First-principles data

- gallium phosphide (GaP), (N_P–H_i) defect complex, charge 0, spin 1/2, about C3v symmetry, nucleus: P with 4 Ga at 2.36 Å, 4.32 Å from the atom with the most spin, mean of 3 alike: r2SCAN on HSE06 geometries net spin on the atom (in its Voronoi cell) -0.001 electrons
- amorphous In-Zn oxide (In:Zn = 1:3), O atom (bonded to 1 In and 2 Zn; to 2 In and 2 Zn without the defect; 1.84 Å from the defect) at interstitial H (charge +1; as a hydroxyl; nearest metals Zn at 2.4 Å, Zn at 2.4 Å, Zn at 2.6 Å, Zn at 2.6 Å and In at 2.6 Å): LAK on r2SCAN geometries (remark: such values missed their lab check; a learned potential made the glass) quadrupole coupling C_Q of ¹⁷O 3.00 MHz
- one C atom on free-standing graphene with a divacancy rebuilt as three pentagons and three heptagons: RPBE-D3(0) on r2SCAN+rVV10 geometries (remark: r2SCAN+rVV10 missed the one such barrier measured; bonds of the sheet break open; may not be converged; only between two bound sites, not for getting free; leaving the opening costs more; changing places with one of the sheet's atoms may be far easier; partly strain, at r2SCAN+rVV10's lattice constant) barrier to pass through the sheet from where it lands 0.71 eV
- interstitial H at the Σ3 (111)[1-10] symmetric tilt grain boundary in diamond-cubic Si, most stable interstitial site, charge +1, one solute atom per 1.16 nm²: r2SCAN meta-GGA (remark: not checked against measurements; no finite-size charge correction) segregation energy from an interstitial site in bulk Si (negative if bound) -0.08 eV
- α-Al2O3 (R-3c), C on Al's site next to a vacancy of Al, charge 0, spin 1, about C1 symmetry, nucleus: Al with 6 O at 1.81 to 2.05 Å, 10.75 Å from the atom with the most spin: DD-PBE0 on HSE06 geometries (remark: the ground state is unsure) quadrupole coupling eQVzz/h of ²⁷Al 5.67 MHz, net spin on the atom (in its Voronoi cell) -0.007 electrons
- fluorine-terminated anatase TiO2(101) with 5.2 terminal and 5.2 bridging F atoms per square nanometre, O atom (bonded to H and C, and to Ti of the surface; donating an H bond to F) of intact adsorbed MeOH, areal coverage of 0.86 per square nanometer: PBEsol ΔSCF on r2SCAN+rVV10 geometries (remark: its lab check passed, but had no case like this) core-level O 1s binding energy (from the vacuum level of the adsorbate-free surface, calibrated to one measured line) 539.80 eV, core-level O 1s binding-energy shift (relative to the substrate's own line) 2.55 eV
- bare TiN(100), one impact of a neutral 50 eV Ar atom, incident along the normal, aimed at a point 0.1 Å from the highest Ti atom, on a line that passes 0.10 Å from Ti 0.2 Å below the top and 0.10 Å from N 2.2 Å below the top, slab at 0 K, at the moment of the greatest force on the projectile: r2SCAN meta-GGA (remark: not checked against measurements; one trajectory, not a mean) potential energy (relative to the slab at rest and the projectile far away) 30.38 eV
- a free-standing (10-10) film of 6 cation layers cut from wurtzite (P63mc) AlN, 3×2 cell, bare, doped with 1 Sc for Al per 92 Å² cell, dopants in the second cation layer: one-shot HSE06 on r2SCAN+rVV10 orbitals and geometries (remark: not checked against measurements) solution energy (taking up rock-salt ScN and giving off wurtzite AlN) 1.119 eV per Sc